Simulation summary

Within HSE06, orthorhombic Zn4HgCdMg2Te8 in Amm2 is found to have a mixing energy relative to MgCdZn2Te4 and MgHgZn2Te4 in the I-42m structure of -0.010 meV atom⁻¹.